Within HSE06+D3, Na2PtSe2 (No. 36) is found to have a highest vibration at Γ, without the longitudinal shift, in HSE06 of 257 cm⁻¹, a scattering efficiency of the strongest Raman line above 50 cm⁻¹ in HSE06 of 601.5 10⁻⁹ per cm and steradian, a share of the strongest Raman line in the spectrum's area, in HSE06 of 21 % and a scattering efficiency of all the Raman lines above 50 cm⁻¹, longitudinal ones aside, in HSE06 of 2823.9 10⁻⁹ per cm and steradian. Within HSE, CaSc2O4 (Fd-3m) is found to have a highest vibration at Γ, without the longitudinal shift, in HSE06 of 640 cm⁻¹, a strength of the strongest infrared line in HSE06 of 4778 km/mol per formula unit, a strength per volume of all the infrared lines in HSE06 of 67.79 km/mol per Å³, a share of the strongest infrared line in the strength of all, in HSE06 of 76 % and a frequency of the strongest infrared line in HSE06 of 286 cm⁻¹. Within HSE, La3Cu3Bi4 (No. 220) is found to have a highest vibration at Γ, without the longitudinal shift, in HSE06 of 162 cm⁻¹, a strength of the strongest infrared line in HSE06 of 782 km/mol per formula unit, a strength per volume of all the infrared lines in HSE06 of 4.14 km/mol per Å³, a share of the strongest infrared line in the strength of all, in HSE06 of 74 % and a frequency of the strongest infrared line in HSE06 of 116 cm⁻¹. Measurements on GaSe (R3m) find a highest zone-centre phonon of 307.4 cm⁻¹ (γ, single crystal, 298 K, A1 mode, Raman scattering). Within HSE06+D3, gamma-gallium selenide (No. 160) is found to have a highest vibration at Γ, without the longitudinal shift, in HSE06 of 318 cm⁻¹, a scattering efficiency of the strongest Raman line above 50 cm⁻¹ in HSE06 of 4303.3 10⁻⁹ per cm and steradian, a share of the strongest Raman line in the spectrum's area, in HSE06 of 73 %, a scattering efficiency of all the Raman lines above 50 cm⁻¹, longitudinal ones aside, in HSE06 of 5899.3 10⁻⁹ per cm and steradian and a frequency of the strongest Raman line in HSE06 of 141 cm⁻¹. Within HSE, ilmenite-type sodium bismuthate is found to have a highest vibration at Γ, without the longitudinal shift, in HSE06 of 597 cm⁻¹, a scattering efficiency of the strongest Raman line above 50 cm⁻¹ in HSE06 of 665.2 10⁻⁹ per cm and steradian, a scattering efficiency of all the Raman lines above 50 cm⁻¹, longitudinal ones aside, in HSE06 of 957.8 10⁻⁹ per cm and steradian, a share of the strongest Raman line in the spectrum's area, in HSE06 of 69 % and a frequency of the strongest Raman line in HSE06 of 587 cm⁻¹. Within HSE, CuMg7O8 (No. 123) is found to have a highest vibration at Γ, without the longitudinal shift, in HSE06 of 617 cm⁻¹, a strength of the strongest infrared line in HSE06 of 2846 km/mol per formula unit, a strength per volume of all the infrared lines in HSE06 of 65.71 km/mol per Å³ and a share of the strongest infrared line in the strength of all, in HSE06 of 29 %. Within HSE, Cu3SbS3 (No. 19) is found to have a highest vibration at Γ, without the longitudinal shift, in HSE06 of 360 cm⁻¹, a scattering efficiency of the strongest Raman line between 150 and 450 cm⁻¹ in HSE06 of 3135.6 10⁻⁹ per cm and steradian, a scattering efficiency of all the Raman lines between 150 and 450 cm⁻¹, longitudinal ones aside, in HSE06 of 6325.7 10⁻⁹ per cm and steradian, a share of the strongest Raman line between 150 and 450 cm⁻¹ in the spectrum's area, in HSE06 of 38 % and a strongest Raman line between 150 and 450 cm⁻¹ in HSE06 of 339 cm⁻¹. Within HSE06+D3, silicon monosulfide (No. 36) is found to have a highest vibration at Γ, without the longitudinal shift, in HSE06 of 617 cm⁻¹, a share of the strongest infrared line in the strength of all, in HSE06 of 85 %, a strength of the strongest infrared line in HSE06 of 383 km/mol per formula unit, a strength per volume of all the infrared lines in HSE06 of 10.56 km/mol per Å³ and a frequency of the strongest infrared line in HSE06 of 491 cm⁻¹.